First-principles data

formula; space group; system; theory; remark; formation energy [eV per atom]
Sr2Sc2Se5; Ima2; -; mBEEF; doubtful: it includes the strain energy of another functional's geometry; -1.95
V₂RhPt; Cmmm; -; MACE-MPA-0 (machine-learned potential); -; -0.48
ordered CuBS₀.₅Se₁.₅; C2; C2 order with 42% unlike pairs; DFT (r2SCAN); -; -0.25
Fe₃CoNi₂; C2/m; -; DFT (PBEsol); -; -0.01